{"formula": "gas-phase ion-pair formation e⁻ + AsH(iPr) → As(iPr)⁺ + H⁻ + e⁻", "xc": "PBE0-D3(BJ)//ωB97X-D3(BJ)", "remark": "not checked against measurements", "thermochemical threshold at 0 K [eV]": 10.11}
{"formula": "gas-phase dissociative electron attachment e⁻ + Co(NMe2) → Co + NMe2⁻", "xc": "PBE0-D3(BJ)//ωB97X-D3(BJ)", "remark": "not checked against measurements; a ground state's spin is unsure; an electronic state is unsure", "thermochemical threshold at 0 K [eV]": 1.79}
{"formula": "HfCl2(NH3)⁻ formation by electron attachment to gas-phase HfCl3(NH3) with loss of a neutral chlorine atom", "xc": "CCSD(T)//ωB97X-D3(BJ)", "remark": "not checked against measurements", "thermochemical threshold at 0 K [eV]": 4.60}
{"formula": "electron-induced cleavage of a free Mo(CO)5(OH2) molecule into neutral Mo(CO)5, the H2O⁺ fragment ion and 2 outgoing electrons", "xc": "PBE0-D3(BJ)//ωB97X-D3(BJ)", "remark": "not checked against measurements", "thermochemical threshold at 0 K [eV]": 13.15}
{"formula": "gas-phase electron-impact dissociative ionization Pd(O2CH)2 + e⁻ → O2CH⁺ (rearranged) + Pd(O2CH) + 2e⁻", "xc": "ωB97M-V//ωB97X-D3(BJ)", "remark": "not checked against measurements", "thermochemical threshold at 0 K [eV]": 10.71}
{"formula": "gas-phase ion-pair formation e⁻ + W(CO)4(NCMe) → W(CO)4⁻ + MeCN⁺ + e⁻", "case": "NCMe: acetonitrile", "xc": "r²SCAN-D4//ωB97X-D3(BJ)", "remark": "not checked against measurements", "thermochemical threshold at 0 K [eV]": 11.23}
{"formula": "the gas-phase dissociative ionization e⁻ + CuCp(OH2) → CuCp⁺ + H2O + 2 e⁻", "xc": "PBE0-D3(BJ)//ωB97X-D3(BJ)", "remark": "not checked against measurements", "thermochemical threshold at 0 K [eV]": 8.28}
{"formula": "gas-phase dissociative electron attachment e⁻ + InMe(NH3) → InMe⁻ + NH3", "xc": "r²SCAN-D4//ωB97X-D3(BJ)", "remark": "not checked against measurements", "thermochemical threshold at 0 K [eV]": 0.07}